crystal & symmetry & system & method & remark & result \\
\hline
Hg2Al & P21/m & on the lattice of Ag2Al & DFT-r2SCAN & without LO-TO splitting & highest zone-center phonon frequency 376 cm-1 \\
monoclinic I2O2Pb2Sr & No. 12 & (001) in-plane biaxial strain of +2% & r2SCAN+rVV10 & without LO-TO splitting & highest zone-center phonon frequency 420 cm-1 \\
rhombohedral HfO6PbSc2 & No. 146 & - & optB88-vdW & doubtful: it includes the strain energy of another functional's geometry & formation energy -3.33 eV/atom \\
cubic Ca6Se8Zr & No. 225 & at 1 GPa & DFT-HSE06 & - & calculated smallest direct gap 2.521 eV \\
trigonal Br6Na2Th & No. 162 & - & DD-RSH-CAM & - & calculated smallest direct gap 7.088 eV \\
cubic HfNb & No. 227 & - & BEEF-vdW & - & lowest optical phonon at the zone centre (negative if imaginary) 53.30 cm⁻¹ \\
Li2MgCl2Br2 & Cmmm & - & r2SCAN+D4 & - & lowest optical phonon at the zone centre (negative if imaginary) 77.72 cm⁻¹; mean electronic relative permittivity 2.996; long-wavelength refractive index (mean over directions) 1.731 \\
orthorhombic MoN3Y & No. 40 & - & M06-2X & - & calculated smallest direct gap 5.143 eV \\